Computed values

a Ga dangling bond (backed by three N) near the interface of SiO2 on the polar faces of Al0.25Ga0.75N (0.6 Å into the Al0.25Ga0.75N from interface 1, the metal face, (0001), of Al0.25Ga0.75N against SiO2, total charge 0, reaction: Ga-H + H′2 → Ga-H′ + HH′) was studied in HISS (remark: one path at one site in one model; more than one step, with one saddle converged; not checked against measurements), where its forward barrier equals 0.66 eV and its reverse barrier equals 0.66 eV.